Calculated properties

wurtzite cadmium selenide by DFT (LDA) -> hole mass (harmonic mean over directions) 0.159 m_e [measured: hole mass 0.6 m_e]
Cs₃SbAsBr₉ (P3m1, no. 156), on the lattice of Cs3SbAsI9 by TPSS -> hole mass (harmonic mean over directions) 2.880 m_e
TiGeN2O (Cm), +4.5% shear strain between [001] and [010] by revPBE -> hole mass (harmonic mean over directions) 1.532 m_e
hafnium tungsten oxide (HfWO₅) (I4mm, no. 107) by DFT (r2SCAN) (remark: doubtful) -> hole mass (harmonic mean over directions) 1.615 m_e
potassium sodium silver iodide (KNaAgI₃) (Pmm2, no. 25) by DFT-PBE -> hole mass (harmonic mean over directions) 1.371 m_e
ordered Ge₀.₂Si₀.₈C (Imm2, no. 44), on the lattice of SnSi4C5 by DFT-PBEsol -> hole mass (harmonic mean over directions) 0.514 m_e
ordered Ga₀.₂Al₀.₈As (Cm, no. 8), -2% uniaxial strain along [001] by DFT (r2SCAN) -> hole mass (harmonic mean over directions) 0.257 m_e, energy relative to the unstrained cell 4.079 meV/atom, uniaxial stress, positive in tension -2.828 GPa
ordered Hf₀.₅Zr₀.₂₅Ti₀.₂₅O₂ (Pm, no. 6) by DFT-PBEsol (remark: doubtful) -> hole mass (harmonic mean over directions) 1.463 m_e
tin platinum sulfide (SnPtS₄) (P2/m, no. 10) by DFT-PBE -> hole mass (harmonic mean over directions) 0.535 m_e
delafossite AgLuO₂ by DFT-PBE -> hole mass (harmonic mean over directions) 0.808 m_e
indium aluminum oxide (InAlO₃) (R3c, no. 161), +1% biaxial strain in the (10-10) plane, other dimensions held by DFT (LDA) (remark: doubtful) -> hole mass (harmonic mean over directions) 2.481 m_e
ordered Sn₀.₅Si₀.₅O₂ (I-4, no. 82) by DFT-PBEsol (remark: doubtful) -> hole mass (harmonic mean over directions) 4.485 m_e